Computed values

We ran DFT-r2SCAN on an O atom (bonded to 1 In and 2 Ga; 3.15 Å from the defect) at an O vacancy (charge 0; the missing O was bonded to 2 Ga and 1 Zn; nearest metals Ga at 1.6 Å, Ga at 1.6 Å, Zn at 2.0 Å, Zn at 3.8 Å and In at 3.8 Å) in glassy InGaZnO4 (remark: such values missed their lab check; a learned potential made the glass) and found that its quadrupole coupling C_Q of ¹⁷O is 5.73 MHz and its field-gradient asymmetry η is 0.48.